Calculations on an In atom (with a share of the trapped electrons; neighbours O at 2.13, 2.15 and 2.16 Å; nearest metal Ga at 2.60 Å; 2.11 Å from the defect) at an O vacancy holding one H (charge -1; as H on metal; the missing O was bonded to 1 Ga and 3 Zn; nearest metals Zn at 2.0 Å, Ga at 2.0 Å, In at 2.1 Å, Zn at 2.8 Å and Ga at 2.9 Å) in InGaZnO₄ quenched into the amorphous state at 3 K ps⁻¹ with LAK ΔSCF on r2SCAN geometries (remark: not checked against measurements; a learned potential made the glass; metals trap two of the electrons, and in HSE06 such forms are almost never as stable as charge +1; without the cell's charged background, about 0.2 eV higher per unit of positive charge) yield a ΔBE(In 3d) relative to the In mean in the defect-free film of -0.10 eV.